HSE06 on r²SCAN geometries predicts that a Zn atom (bonded to 6 O; 2.37 Å from the defect) at interstitial H (charge +1; as a hydroxyl; nearest metals Zn at 2.4 Å, Zn at 2.5 Å, Ga at 2.6 Å, In at 2.8 Å and Zn at 2.8 Å) in a-InGaZnO4 (cooling rate 270 K/ps) (remark: such values missed their lab check; a learned potential made the glass; includes a lasting rearrangement of the glass) has a QCC C_Q for Zn-67 of -15.9 MHz.